Compound, Symmetry, Functional, Bulk modulus B_0 [GPa]
zirconium ruthenium silicide ZrRu2Si2, I4/mmm, r2SCAN, 203